First-principles data

Compound; Symmetry; Functional; Remark; Energy of mixing from YSi2 and YGe2 in the I41/amd structure [meV/atom]
orthorhombic ordered YSi0.5Ge1.5; C222_1; rev-vdW-DF2; doubtful: it includes the strain energy of another functional's geometry; 17.43